Calculated properties

Task: estimate the HSE06-D3(BJ)//r²SCAN+rVV10 result for the reaction O-H* + HfCp(NMe2)3 → O-Hf(NMe2)3* + CpH (HfCp(NMe2)3 = (cyclopentadienyl)tris(dimethylamido)hafnium) on 4H-SiC(0001), with one OH on each top Si atom (0.98 nm² cell) (remark: r2SCAN+rVV10 missed its lab check on barriers; on the hexagonally stacked one of this polytype's two terraces; the saddle may be that of another motion).
Answer: reaction barrier from the adsorbed state 2.10 eV and ΔETS (vs. separated reactants) 1.30 eV